GGA-PBEsol predicts that ordered TiCrAl3.5Ga2.5 (No. 121) has a heat of formation of -0.28 eV/atom.
PET-OMat-S+D3(BJ) (machine-learned potential) predicts that a 2D slab of BiSbTe3 (No. 160) (1 ML) has a heat of formation of -0.09 eV/atom.
PET-OMAD-S (machine-learned potential) predicts that AlIn2BSb4 (No. 8) has a heat of formation of 0.17 eV/atom.
HSE predicts that Nb2W3MoC6 (Pmm2) has a heat of formation of -0.19 eV/atom.